Relaxed structures from a DFT study of Hf on Si's site near the interface of orthorhombic Hf0.5Zr0.5O2(100) on amorphous SiO2

They can include metastable forms and reference structures, such as a clean host or a free molecule. Learned potentials proposed many of the starting structures, and made any amorphous part.

A periodic cell (Hf26O174Si36Zr25), relaxed in r2SCAN:
261
Lattice="11.3069 0 0 0.0483 11.343 0 0 0 25.8547" pbc="T T T"
O 11.21 10.241 0.007
O 6.719 1.069 0.095
O 8.58 5.84 0.084
O 2.846 6.036 0.053
O 9.64 7.942 0.059
O 4.924 7.646 0.214
O 9.276 1.855 0.255
O 0.327 6.769 0.309
O 7.25 8.835 0.319
O 4.851 4.116 0.383
O 2.457 10.959 0.376
Zr 2.401 1.857 0.938
Zr 9.098 4.056 1.019
Hf 1.104 4.998 1.035
Hf 3.549 9.342 1.101
Zr 11.279 8.593 1.191
Hf 5.896 2.777 1.334
Zr 4.604 5.847 1.261
Zr 6.833 10.734 1.258
Hf 10.451 0.604 1.436
Hf 8.196 7.38 1.47
O 4.244 1.575 1.74
O 8.79 10.72 1.734
O 10.925 3.652 1.878
O 6.54 6.197 1.891
O 1.858 8.431 1.862
O 5.331 10.07 2.396
O 0.932 1.073 2.469
O 7.652 3.302 2.45
O 2.026 3.382 2.468
O 3.121 5.568 2.579
O 8.861 5.59 2.645
O 9.912 7.911 2.588
O 6.475 1.019 2.723
O 4.156 7.898 2.664
O 11.033 10.227 2.676
O 0.674 6.121 2.945
O 5.256 4.027 2.986
O 7.493 8.639 3.028
O 3.015 10.692 3.007
O 9.768 1.606 3.102
Zr 4.596 0.5 3.613
Zr 0.263 2.833 3.65
Zr 2.419 7.33 3.631
Zr 7.03 5.106 3.677
Zr 9.276 9.687 3.737
Hf 7.937 1.803 4.035
Hf 3.423 4.074 4.004
Hf 10.29 6.296 4.048
Hf 5.645 8.585 3.974
Hf 1.254 10.877 3.981
O 3.498 1.979 4.442
O 10.341 4.233 4.539
O 5.809 6.526 4.483
O 1.236 8.788 4.483
O 8.08 11.088 4.517
O 0.511 1.266 5.05
O 5.068 10.338 5.031
O 7.296 3.549 5.076
O 2.769 5.803 5.096
O 9.571 8.09 5.084
O 1.69 3.543 5.245
O 8.469 5.82 5.246
O 6.186 1.29 5.332
O 3.935 8.08 5.26
O 10.722 10.379 5.269
O 4.689 4.238 5.709
O 0.202 6.521 5.726
O 6.947 8.799 5.699
O 2.488 11.073 5.701
O 9.172 2.004 5.756
Zr 2.328 1.793 6.3
Zr 9.119 4.077 6.319
Zr 4.593 6.342 6.292
Zr 0.086 8.631 6.288
Zr 6.865 10.885 6.301
Hf 10.377 0.632 6.627
Hf 8.134 7.424 6.611
Hf 3.667 9.677 6.62
Hf 5.869 2.878 6.676
Hf 1.379 5.128 6.664
O 6.45 6.213 7.11
O 1.947 8.547 7.115
O 4.157 1.724 7.185
O 10.969 3.97 7.171
O 8.697 10.822 7.165
O 0.848 1.129 7.619
O 7.644 3.427 7.737
O 3.161 5.653 7.689
O 9.92 7.95 7.661
O 5.427 10.23 7.681
O 11.052 10.223 7.83
O 2.014 3.394 7.947
O 8.809 5.688 7.859
O 4.307 7.973 7.851
O 6.542 1.162 7.988
O 7.546 8.552 8.332
O 9.783 1.756 8.424
O 5.259 3.953 8.426
O 0.778 6.253 8.354
O 3.079 10.816 8.363
Zr 6.984 5.217 8.934
Zr 2.528 7.431 8.882
Zr 9.24 9.742 8.906
Zr 4.768 0.633 8.985
Zr 0.197 2.9 8.97
Hf 10.24 6.436 9.205
Hf 1.233 10.851 9.15
Hf 5.735 8.702 9.292
Hf 7.954 1.935 9.371
Hf 3.451 4.042 9.36
O 1.233 8.786 9.626
O 5.736 6.607 9.673
O 10.333 4.365 9.832
O 8.273 11.277 9.936
O 3.535 1.975 9.962
O 0.617 1.234 10.147
O 2.769 5.827 10.269
O 9.659 8.177 10.261
O 5.134 10.445 10.296
O 7.338 3.713 10.439
O 8.456 6.001 10.419
O 10.737 10.4 10.373
O 3.936 8.182 10.488
O 1.629 3.563 10.643
O 6.207 1.459 10.654
O 7.076 8.962 10.928
O 0.045 6.56 11.039
O 4.704 4.286 11.068
O 2.282 10.873 11.08
O 9.202 2.213 11.161
Zr 2.206 1.59 11.521
Zr 9.081 4.301 11.52
Zr 4.519 6.395 11.45
Zr 0.21 8.69 11.469
Hf 10.101 0.445 11.7
Zr 6.83 10.969 11.68
Hf 1.294 5.3 11.888
Hf 8.33 7.603 11.874
O 6.462 6.424 12.142
Hf 3.478 9.538 12.147
Hf 5.947 3.046 12.171
O 1.939 8.234 12.21
O 10.913 4.034 12.551
O 8.558 11.109 12.58
O 0.322 1.525 12.674
O 3.572 1.022 12.884
O 3.1 5.801 12.86
O 11.11 10.366 12.948
O 8.834 5.852 13
O 9.987 8.241 12.956
O 5.257 10.383 13.028
O 4.683 7.791 13.118
O 6.158 1.267 13.192
O 1.95 3.321 13.272
O 7.497 3.859 13.272
Si 0.337 2.925 13.461
Si 6.164 7.301 13.548
O 7.355 8.348 13.535
O 4.576 3.422 13.615
Si 4.84 0.467 13.748
O 0.893 5.913 13.805
O 2.862 9.909 14.002
Si 10.518 9.333 14.078
Si 7.856 5.227 14.166
Si 2.385 6.142 14.347
Si 3.201 3.5 14.422
O 6.512 6.085 14.604
O 0.543 8.769 14.794
O 11.142 2.771 14.94
Si 2.122 8.993 15.083
O 2.935 4.879 15.217
O 2.738 7.484 15.151
O 9.499 9.748 15.255
O 4.693 0.527 15.368
O 2.813 2.282 15.437
O 8.754 5.15 15.497
O 0.595 0.428 16.074
Si 4.032 1.676 16.318
Si 11.123 1.822 16.255
O 4.998 2.978 16.402
O 9.554 1.552 16.535
O 9.665 7.508 16.509
O 2.253 9.74 16.534
Si 9.363 5.956 16.778
Si 9.625 9.127 16.79
O 7.468 3.16 17.038
Si 1.017 10.585 17.14
O 10.661 5.112 17.253
O 11.081 9.593 17.349
O 0.457 2.712 17.439
Si 5.983 3.446 17.574
Si 8.565 2.158 17.669
O 3.677 1.268 17.851
O 5.873 5.013 17.918
O 8.559 9.617 17.87
O 8.358 5.905 18.034
Si 10.882 3.828 18.218
O 7.704 0.993 18.334
O 9.489 3.1 18.638
O 1.353 11.299 18.566
Si 6.968 5.817 18.783
O 5.565 2.664 18.934
O 6.334 7.288 18.924
Si 4.247 1.796 19.301
O 0.395 4.269 19.51
Hf 8.331 10.904 19.495
O 10.141 0.121 19.552
O 4.6 9.134 19.642
O 0.924 6.896 19.856
Si 6.057 8.451 19.933
Si 0.387 11.079 19.853
O 0.436 9.488 20.084
O 4.679 0.544 20.234
O 3.256 2.695 20.244
O 7.24 5.202 20.254
O 7.212 9.398 20.367
Si 0.977 5.388 20.472
O 2.522 5.112 20.806
Si 0.994 8.211 20.797
O 7.888 0.72 21.148
Si 4.021 8.936 21.142
O 0.844 0.518 21.166
O 4.957 4.392 21.173
Si 3.443 3.912 21.338
O 2.539 8.45 21.284
O 5.233 7.732 21.429
Si 6.496 4.593 21.551
Si 4.538 0.354 21.849
O 0.125 5.363 21.845
O 7.189 3.228 22.009
O 0.11 7.983 22.114
O 4.49 10.094 22.135
O 3.126 0.905 22.324
Si 7.257 1.615 22.281
Si 1.542 0.815 22.573
O 5.73 1.102 22.611
O 6.464 5.761 22.713
O 3.184 3.717 22.942
Si 0.145 6.578 22.912
Si 5.505 7.022 22.959
O 1.151 2.24 23.236
O 4.049 6.779 23.573
O 8.093 1.51 23.693
O 1.523 6.528 23.735
O 1.271 10.982 23.658
O 10.132 6.517 23.791
O 6.253 8.171 23.813
Si 2.376 2.918 24.117
Si 2.773 7.051 24.625
O 3.212 1.791 24.912
Si 7.913 1.922 25.217
O 2.675 8.566 25.16
Si 5.89 8.677 25.299
Si 1.15 11.105 25.255
Si 10.112 6.369 25.394
O 1.825 3.641 25.514
O 5.214 10.108 25.63
O 7.421 3.408 25.654
O 10.66 4.764 25.651
O 0.57 1.217 25.797

A periodic cell (Hf26O174Si36Zr25, charge +1, net moment 1 μB), relaxed in r2SCAN:
261
Lattice="11.3069 0 0 0.0483 11.343 0 0 0 25.8547" pbc="T T T"
O 9.671 8.028 0.019
O 11.205 10.277 0.023
O 6.756 1.093 0.143
O 2.807 6.012 0.073
O 4.713 7.794 0.215
O 9.319 1.925 0.304
O 0.32 6.783 0.298
O 7.155 8.828 0.255
O 4.848 4.182 0.437
O 2.466 10.898 0.364
Hf 1.043 4.963 0.946
Zr 2.44 1.879 0.96
Zr 9.091 4.158 0.972
Zr 4.612 5.951 1.249
Zr 11.32 8.613 1.189
Zr 6.873 10.744 1.275
Hf 10.49 0.631 1.429
Hf 5.904 2.829 1.368
Hf 8.213 7.441 1.405
Hf 3.652 9.549 1.368
O 8.824 10.745 1.705
O 4.271 1.596 1.789
O 10.906 3.71 1.842
O 6.548 6.254 1.843
O 1.954 8.455 1.751
O 2.028 3.449 2.433
O 7.699 3.353 2.446
O 0.97 1.106 2.464
O 5.383 10.145 2.483
O 3.231 5.621 2.628
O 8.869 5.657 2.587
O 9.928 7.951 2.559
O 6.522 1.067 2.732
O 4.19 7.97 2.739
O 11.065 10.255 2.677
O 0.711 6.171 2.91
O 5.309 4.005 3.043
O 7.508 8.7 2.982
O 3.054 10.735 3.034
O 9.809 1.623 3.108
Zr 0.276 2.877 3.635
Zr 2.43 7.339 3.636
Zr 4.69 0.588 3.692
Zr 7.056 5.138 3.667
Zr 9.297 9.718 3.731
Hf 7.984 1.848 4.029
Hf 3.446 4.108 4.013
Hf 10.31 6.331 4.017
Hf 5.697 8.609 4.031
Hf 1.26 10.922 4.004
O 3.497 2.014 4.448
O 10.342 4.265 4.504
O 5.847 6.554 4.49
O 1.263 8.818 4.455
O 8.102 11.123 4.518
O 0.519 1.31 5.039
O 7.313 3.586 5.075
O 2.774 5.84 5.104
O 9.588 8.119 5.06
O 5.078 10.371 5.063
O 1.694 3.581 5.227
O 8.493 5.853 5.226
O 6.181 1.325 5.311
O 3.971 8.102 5.302
O 10.751 10.406 5.268
O 4.688 4.268 5.72
O 0.214 6.547 5.698
O 6.988 8.838 5.703
O 2.489 11.098 5.712
O 9.181 2.032 5.762
Zr 2.324 1.827 6.307
Zr 9.121 4.107 6.318
Zr 4.592 6.364 6.316
Zr 0.093 8.649 6.284
Zr 6.875 10.923 6.316
Hf 10.379 0.652 6.634
Hf 8.146 7.439 6.616
Hf 3.668 9.702 6.639
Hf 5.871 2.908 6.68
Hf 1.377 5.152 6.664
O 6.453 6.243 7.116
O 1.94 8.574 7.125
O 4.163 1.74 7.18
O 10.971 3.986 7.159
O 8.703 10.837 7.171
O 0.846 1.14 7.603
O 9.922 7.963 7.647
O 7.645 3.448 7.733
O 3.156 5.673 7.695
O 5.435 10.245 7.681
O 11.049 10.233 7.837
O 2.018 3.403 7.931
O 8.802 5.704 7.852
O 4.291 7.996 7.884
O 6.556 1.173 7.969
O 0.765 6.27 8.344
O 7.538 8.564 8.343
O 9.783 1.759 8.427
O 5.252 3.965 8.423
O 3.081 10.829 8.384
Zr 6.967 5.232 8.938
Zr 2.518 7.446 8.902
Zr 9.236 9.747 8.912
Zr 4.777 0.65 8.982
Zr 0.201 2.898 8.966
Hf 10.23 6.436 9.202
Hf 1.233 10.83 9.161
Hf 5.718 8.713 9.311
Hf 7.955 1.938 9.372
Hf 3.439 4.047 9.366
O 1.205 8.771 9.649
O 5.71 6.615 9.688
O 10.318 4.362 9.824
O 3.545 1.975 9.988
O 8.288 11.279 9.971
O 0.651 1.223 10.112
O 9.621 8.168 10.249
O 2.744 5.834 10.263
O 5.154 10.47 10.28
O 7.319 3.71 10.426
O 8.429 5.987 10.415
O 10.728 10.394 10.392
O 3.907 8.213 10.548
O 6.2 1.463 10.633
O 1.612 3.555 10.612
O 11.327 6.557 11.029
O 7.032 8.954 10.955
O 4.676 4.296 11.062
O 2.255 10.83 11.124
O 9.176 2.203 11.162
Zr 2.202 1.547 11.519
Zr 9.06 4.286 11.519
Zr 4.471 6.412 11.466
Zr 0.158 8.678 11.481
Hf 10.012 0.411 11.71
Zr 6.759 10.964 11.701
Hf 1.255 5.272 11.855
Hf 8.254 7.567 11.857
Hf 5.921 3.046 12.135
O 6.405 6.386 12.165
O 1.867 8.221 12.277
Hf 3.388 9.523 12.312
O 10.892 3.984 12.517
O 0.29 1.471 12.623
O 8.48 11.103 12.617
O 3.038 5.785 12.846
O 9.905 8.185 12.904
O 3.498 0.935 12.954
O 8.794 5.812 13.012
O 10.979 10.33 13.003
O 6.107 1.259 13.149
O 5.21 10.369 13.117
O 1.948 3.256 13.215
O 4.634 7.756 13.184
O 7.465 3.814 13.25
Si 0.334 2.873 13.402
O 7.311 8.296 13.548
O 4.549 3.374 13.6
Si 6.122 7.251 13.584
Si 4.82 0.486 13.8
O 0.819 5.83 13.776
Si 10.351 9.255 14.068
Si 7.822 5.163 14.168
O 2.722 9.841 14.165
Si 2.3 6.074 14.333
Si 3.168 3.45 14.396
O 6.49 6.029 14.627
O 0.339 8.658 14.813
O 11.243 2.707 14.902
O 2.877 4.822 15.186
O 2.591 7.397 15.178
Si 1.913 8.871 15.156
O 9.239 9.529 15.213
O 4.766 0.651 15.423
O 2.806 2.26 15.45
O 8.701 4.999 15.504
O 0.375 0.202 16.001
Si 11.087 1.689 16.142
O 9.476 1.586 16.271
Si 4.045 1.777 16.375
O 4.892 3.171 16.52
O 9.592 7.294 16.555
Si 9.27 8.88 16.72
O 1.848 9.456 16.676
Si 9.417 5.707 16.783
O 7.382 3.083 16.988
O 10.781 4.876 17.062
Si 0.639 10.406 17.162
O 0.463 2.456 17.389
Si 8.546 2.1 17.481
O 10.519 9.641 17.459
Si 5.989 3.567 17.633
O 7.861 9.052 17.56
O 3.699 1.33 17.901
Si 10.933 3.638 18.111
O 6.088 5.11 18.102
O 7.878 0.82 18.174
O 8.638 5.481 18.175
O 9.516 2.924 18.508
O 1.121 11.146 18.514
O 5.623 2.727 18.971
Si 7.308 5.665 19.044
Si 7.028 8.753 18.965
O 5.392 8.966 19.101
Si 4.324 1.839 19.334
O 0.407 4.123 19.411
O 7.209 7.218 19.356
O 1.03 6.76 19.641
Hf 8.375 0.13 19.898
O 10.264 0.096 20.013
Si 0.491 10.885 19.975
O 7.662 9.699 20.104
O 4.873 0.589 20.184
O 2.967 8.51 20.219
O 0.46 9.29 20.176
O 3.345 2.655 20.352
Si 0.908 5.3 20.352
O 7.391 4.884 20.464
Si 1.437 8.072 20.515
Si 4.55 8.713 20.483
O 2.365 4.979 20.939
O 1.265 0.296 21.127
O 4.906 4.591 21.124
O 7.993 1.51 21.173
O 5.119 7.439 21.3
Si 3.476 3.924 21.389
O 11.209 5.439 21.621
O 4.765 9.865 21.601
Si 4.742 0.112 21.732
Si 6.398 4.659 21.725
O 1.108 7.729 22.081
O 3.417 0.6 22.468
Si 7.173 1.775 22.497
O 6.686 3.302 22.537
Si 1.818 0.643 22.581
O 5.971 0.693 22.601
O 6.445 5.868 22.816
Si 0.337 6.47 22.785
Si 5.38 7.082 22.846
O 3.376 3.663 23.002
O 1.403 2.105 23.154
O 3.983 6.641 23.543
O 1.496 5.856 23.742
O 10.36 6.788 23.696
O 1.353 10.899 23.686
O 8.148 1.548 23.779
O 5.967 8.308 23.755
Si 2.508 2.859 24.121
Si 2.673 6.693 24.469
O 2.242 8.262 24.848
O 3.331 1.775 24.985
Si 7.947 1.96 25.299
Si 10.155 6.472 25.283
Si 5.745 8.755 25.279
Si 1.164 11.105 25.264
O 1.856 3.593 25.482
O 10.645 4.81 25.532
O 7.423 3.448 25.684
O 5.157 10.205 25.731
O 0.619 1.231 25.784
O 8.614 5.936 25.831

A periodic cell (Hf26O174Si36Zr25), relaxed in HSE06:
261
Lattice="11.3069 0 0 0.0483 11.343 0 0 0 25.8547" pbc="T T T"
O 8.637 5.929 0.002
O 9.683 8.02 0.042
O 11.237 10.272 0.051
O 6.77 1.082 0.178
O 2.868 6.032 0.195
O 4.944 7.678 0.241
O 7.257 8.864 0.247
O 9.335 1.925 0.313
O 4.893 4.155 0.437
O 0.326 6.798 0.351
O 2.483 10.972 0.41
Zr 2.433 1.872 0.949
Hf 1.084 4.983 0.941
Zr 9.117 4.156 0.984
Hf 3.566 9.337 1.111
Zr 11.305 8.618 1.216
Zr 4.653 5.874 1.308
Zr 6.849 10.709 1.29
Hf 10.484 0.625 1.444
Hf 5.922 2.805 1.387
Hf 8.224 7.432 1.422
O 8.81 10.765 1.748
O 4.253 1.628 1.791
O 10.917 3.736 1.856
O 6.59 6.232 1.894
O 1.862 8.485 1.921
O 2.031 3.441 2.429
O 5.337 10.113 2.423
O 0.951 1.117 2.462
O 7.705 3.347 2.458
O 8.89 5.64 2.604
O 9.916 7.952 2.578
O 3.248 5.614 2.695
O 4.162 7.947 2.679
O 11.043 10.255 2.699
O 6.49 1.044 2.752
O 5.315 4.044 3.029
O 0.725 6.165 2.953
O 7.495 8.727 2.965
O 3.033 10.748 3.039
O 9.811 1.645 3.114
Zr 4.611 0.529 3.625
Zr 0.274 2.869 3.622
Zr 2.429 7.342 3.634
Zr 7.067 5.135 3.673
Zr 9.284 9.716 3.736
Hf 7.967 1.833 4.032
Hf 3.446 4.097 4.032
Hf 10.321 6.318 4.027
Hf 5.661 8.612 3.979
Hf 1.272 10.9 3.992
O 3.52 2.006 4.467
O 10.359 4.262 4.529
O 5.851 6.558 4.492
O 1.271 8.818 4.523
O 8.122 11.124 4.537
O 0.529 1.301 5.031
O 5.081 10.364 5.038
O 7.317 3.579 5.076
O 2.769 5.834 5.139
O 9.588 8.115 5.065
O 1.697 3.567 5.229
O 8.492 5.843 5.231
O 6.212 1.311 5.344
O 3.967 8.096 5.277
O 10.735 10.396 5.279
O 4.705 4.281 5.721
O 0.204 6.553 5.723
O 6.988 8.844 5.673
O 2.495 11.11 5.718
O 9.192 2.045 5.76
Zr 2.322 1.816 6.288
Zr 9.124 4.1 6.307
Zr 4.589 6.362 6.295
Zr 0.089 8.647 6.279
Zr 6.871 10.905 6.294
Hf 10.377 0.649 6.618
Hf 8.135 7.444 6.599
Hf 3.662 9.697 6.62
Hf 5.875 2.895 6.671
Hf 1.379 5.151 6.663
O 6.441 6.26 7.121
O 1.934 8.59 7.146
O 4.15 1.764 7.192
O 10.961 4.001 7.175
O 8.69 10.859 7.186
O 0.839 1.151 7.593
O 9.907 7.974 7.648
O 7.643 3.452 7.727
O 3.16 5.679 7.7
O 5.42 10.255 7.656
O 8.788 5.708 7.844
O 11.042 10.236 7.835
O 2.007 3.41 7.928
O 4.282 8 7.872
O 6.537 1.179 7.985
O 0.773 6.288 8.343
O 7.535 8.595 8.325
O 9.788 1.775 8.426
O 5.263 3.982 8.421
O 3.082 10.844 8.373
Zr 0.197 2.897 8.947
Zr 6.96 5.234 8.916
Zr 2.512 7.451 8.885
Zr 9.238 9.754 8.892
Zr 4.76 0.654 8.961
Hf 10.224 6.437 9.184
Hf 1.234 10.831 9.151
Hf 3.441 4.053 9.346
Hf 5.718 8.721 9.289
Hf 7.95 1.941 9.358
O 5.723 6.628 9.686
O 1.218 8.781 9.659
O 10.33 4.369 9.826
O 3.555 1.984 9.992
O 8.316 11.292 9.983
O 0.663 1.23 10.098
O 9.615 8.175 10.235
O 5.176 10.483 10.246
O 2.752 5.842 10.253
O 7.325 3.722 10.414
O 8.432 5.987 10.399
O 10.732 10.396 10.382
O 3.908 8.214 10.541
O 6.211 1.47 10.631
O 1.617 3.56 10.598
O 7.032 8.973 10.941
O 11.328 6.572 11.011
O 4.68 4.316 11.051
O 2.278 10.855 11.112
O 9.173 2.222 11.152
Zr 4.476 6.417 11.442
Zr 2.195 1.561 11.498
Zr 9.063 4.291 11.495
Zr 0.137 8.68 11.459
Hf 9.987 0.419 11.688
Zr 6.75 10.979 11.681
Hf 1.253 5.279 11.83
Hf 8.242 7.572 11.83
Hf 5.925 3.059 12.114
O 6.402 6.391 12.152
O 1.835 8.25 12.273
Hf 3.369 9.517 12.295
O 10.888 3.995 12.505
O 0.28 1.488 12.607
O 8.455 11.134 12.607
O 3.029 5.814 12.82
O 9.891 8.193 12.884
O 3.478 0.981 12.95
O 8.794 5.818 12.984
O 10.946 10.339 12.981
O 6.092 1.274 13.131
O 5.181 10.399 13.079
O 1.947 3.273 13.197
O 7.469 3.829 13.237
O 4.634 7.755 13.165
Si 0.335 2.886 13.387
O 7.302 8.302 13.525
O 4.551 3.397 13.582
Si 6.12 7.256 13.564
Si 4.799 0.512 13.772
O 0.82 5.838 13.752
Si 10.328 9.265 14.046
Si 7.829 5.18 14.145
O 2.716 9.849 14.155
Si 2.294 6.095 14.306
Si 3.171 3.474 14.37
O 6.497 6.041 14.609
O 0.318 8.689 14.8
O 11.265 2.743 14.894
Si 1.891 8.893 15.14
O 2.885 4.849 15.156
O 2.56 7.415 15.166
O 9.217 9.532 15.195
O 4.756 0.669 15.398
O 2.814 2.297 15.44
O 8.712 5.04 15.484
O 0.372 0.27 16.01
Si 11.099 1.76 16.156
O 9.489 1.659 16.28
Si 4.048 1.795 16.356
O 4.902 3.179 16.516
O 9.59 7.325 16.569
Si 9.256 8.907 16.709
O 1.818 9.492 16.655
Si 9.405 5.739 16.777
O 7.384 3.114 17.004
O 10.768 4.924 17.092
Si 0.622 10.454 17.147
O 0.46 2.533 17.407
O 10.495 9.697 17.43
Si 8.556 2.142 17.495
Si 5.982 3.57 17.642
O 7.846 9.061 17.554
O 3.701 1.334 17.877
O 6.062 5.106 18.132
O 8.599 5.501 18.147
O 7.905 0.853 18.179
Si 10.921 3.697 18.152
O 9.512 2.964 18.53
O 1.108 11.205 18.493
O 5.622 2.703 18.959
Si 7.293 5.672 19.048
Si 7.02 8.757 18.965
O 5.388 8.956 19.129
Si 4.317 1.825 19.318
O 7.201 7.225 19.356
O 0.34 4.188 19.482
O 1.02 6.779 19.684
Hf 8.388 0.134 19.897
O 10.272 0.12 20.016
Si 0.495 10.911 19.954
O 0.462 9.312 20.066
O 7.676 9.703 20.085
O 4.85 0.572 20.169
O 2.964 8.539 20.238
O 3.345 2.64 20.335
Si 0.952 5.33 20.411
O 7.407 4.901 20.467
Si 1.422 8.12 20.508
Si 4.548 8.709 20.517
O 2.459 4.998 20.829
O 1.259 0.268 21.14
O 4.952 4.514 21.141
O 8.018 1.474 21.206
O 5.081 7.43 21.345
Si 3.493 3.91 21.367
O 4.798 9.872 21.612
Si 4.734 0.119 21.727
Si 6.433 4.656 21.742
O 0.101 5.453 21.782
O 1.034 7.877 22.064
O 3.404 0.591 22.456
Si 7.194 1.773 22.519
Si 1.808 0.63 22.595
O 5.947 0.746 22.581
O 6.785 3.319 22.555
O 6.446 5.864 22.817
Si 0.419 6.61 22.874
Si 5.395 7.09 22.893
O 3.311 3.682 22.969
O 1.386 2.094 23.146
O 4.048 6.727 23.688
O 10.376 6.816 23.726
O 6.099 8.302 23.734
O 1.353 10.9 23.707
O 8.138 1.505 23.811
O 1.586 6.251 23.912
Si 2.481 2.868 24.11
Si 2.802 6.986 24.713
O 3.312 1.795 24.97
O 2.641 8.508 25.22
Si 7.956 1.944 25.326
Si 10.177 6.476 25.309
Si 5.864 8.715 25.262
Si 1.187 11.107 25.286
O 1.841 3.61 25.459
O 10.667 4.826 25.545
O 7.449 3.434 25.702
O 5.208 10.136 25.676
O 0.613 1.23 25.787
